When In2Sn2O7 (C2/m, monoclinic) is calculated with r²SCAN, the harmonic mean of the directional hole effective masses is 2.201 m0.
We ran PBEsol on Al4GaN3As2 (P1, triclinic) (remark: doubtful) and found that its harmonic mean of the directional hole effective masses is 1.430 m0.
When ordered Na0.5Li0.5TaS2 (P-3m1, trigonal) is calculated with r²SCAN, the harmonic mean of the directional hole effective masses is 0.574 m0.
We ran r²SCAN on Rb2TeCl6 (I4/m) (remark: doubtful) and found that its harmonic mean of the directional hole effective masses is 2.021 m0.
When ordered Sn0.4Ge0.6S0.2Te0.8 (Cm, monoclinic) is calculated with mBJ, the harmonic mean of the directional hole effective masses is 0.270 m0 and the median photon energy hν for optical transitions is 2.223 eV.
We ran PBEsol on Ba4SbAsH2 (Imma, orthorhombic) and found that its harmonic mean of the directional hole effective masses is 0.302 m0 and its E_mix (ref. Ba2SbH and Ba2AsH, both P4/nmm) is 8.435 meV per atom.
We ran HSE06 on LiCuGa2Se4 (I-42m) and found that its harmonic mean of the directional hole effective masses is 0.453 m0.
We ran MS2 on Sn3Si3N8 (Pm) (remark: doubtful) and found that its harmonic mean of the directional hole effective masses is 2.099 m0.
We ran PBEsol on MgCdZnS3 (P6_3mc, hexagonal) and found that its harmonic mean of the directional hole effective masses is 0.490 m0, its Hill shear modulus is 21.23 GPa, its Young's modulus (Voigt–Reuss–Hill average) is 57.34 GPa, its elastic stiffness constant C11 is 93.66 GPa and its elastic stiffness constant C12 is 52.18 GPa.
When CaZrO3 (R-3) is calculated with HSE12s (remark: doubtful), the harmonic mean of the directional hole effective masses is 2.404 m0.
We ran rev-vdW-DF2 on Hf2SnS2Se4 (Cm, monoclinic) (remark: doubtful: the gap is so narrow that the bands may be inverted) and found that its harmonic mean of the directional hole effective masses is 0.267 m0.
When ZnSnGeO5 (C2/c, monoclinic) is calculated with PBEsol (remark: doubtful), the harmonic mean of the directional hole effective masses is 1.541 m0.
When Cs4RhO4 (C2/m, monoclinic) is calculated with r²SCAN (remark: doubtful), the harmonic mean of the directional hole effective masses is 2.714 m0.
When a freestanding sheet of Hf2ZrS4Se2 (Cm, monoclinic) (2 ML) is calculated with r2SCAN+D3(BJ), the harmonic mean of the directional hole effective masses is 0.244 m0.
We ran GAM on Pb3ZnSSe3 (Amm2, orthorhombic) (remark: doubtful: it relaxed to a cell whose proportions differ from the given one's by over 8%) and found that its harmonic mean of the directional hole effective masses is 0.492 m0.
When Cs2GeCl4Br2 (I4/mmm, tetragonal) is calculated with SCAN (remark: doubtful), the harmonic mean of the directional hole effective masses is 1.496 m0.
When BeCdSe2 (Pmc2_1, orthorhombic) is calculated with r²SCAN, the harmonic mean of the directional hole effective masses is 0.434 m0.
We ran rVV10 on a sheet of In3Ga3S2Te4 (Cm) (1 layer) and found that its harmonic mean of the directional hole effective masses is 0.332 m0.
We ran HSE06 on Ca3Hg2P4 (C2/m, monoclinic) (remark: doubtful: the gap is so narrow that the bands may be inverted) and found that its harmonic mean of the directional hole effective masses is 0.207 m0.
We ran GLLB-SC on TlHBr2 (I4/mcm, tetragonal) and found that its harmonic mean of the directional hole effective masses is 0.710 m0.
We ran PBEsol on Al3Ga2NP4 (P1, triclinic) (remark: doubtful) and found that its harmonic mean of the directional hole effective masses is 0.383 m0.
When a sheet of MoSSe (R3m) (2 layers) is calculated with r2SCAN+D3(BJ)+SOC, the harmonic mean of the directional hole effective masses is 0.835 m0.
When ordered LiGaSTe0.75Se0.25 (P1, triclinic) is calculated with r²SCAN, the harmonic mean of the directional hole effective masses is 0.598 m0 and the E_mix (ref. LiGaSTe and LiGaSSe, both Cc) is 5.036 meV per atom.
We ran TASK on CaTlSCl (R3m, rhombohedral) and found that its harmonic mean of the directional hole effective masses is 0.862 m0.